At the HSE06 level, a (102) slab of BaAgSF in P4/nmm (outermost layer AgF, subsurface BaS, from the bulk band edges) shows an electron affinity (EA) of 2.1 eV.

According to r2SCAN, the (210) surface of Mg3NF3 in Pm-3m (ending in Mg2NF over MgF2, from the bulk band edges) has an electron affinity (EA) of 0.7 eV.

At the r2SCAN level, a (12-1) slab of MnAl2Se2S2 in C2 (outermost layer MnAl2Se2S2, subsurface MnAl2Se2S2, from the bulk band edges) shows an electron affinity (EA) of 3.9 eV.

According to HSE06, a (001) slab of Mg2OS in Pmmn (outermost layer MgS, subsurface O, from the bulk band edges) has an electron affinity (EA) of 1.5 eV.

According to HSE06, a (001) slab of Bi2WO6 in C2/m (outermost layer Bi, subsurface O, from the bulk band edges) has an electron affinity (EA) of 2.9 eV.

According to r²SCAN+U, a (010) slab of NbMoO4 in Cmmm (outermost layer O, subsurface NbMoO2, from the bulk band edges) has an electron affinity (EA) of 4.6 eV.

According to r2SCAN, the (011) surface of Ba2Nd2Co4O11 in Pmmm (ending in half a plane of O over O, from the bulk band edges) (remark: 4f levels left out) has an electron affinity (EA) of 4.7 eV.

According to r²SCAN+rVV10, a (010) slab of Cd3Se2S in Cc (outermost layer Cd2SeS, subsurface Cd2SeS, from the bulk band edges) has an electron affinity (EA) of 5.0 eV.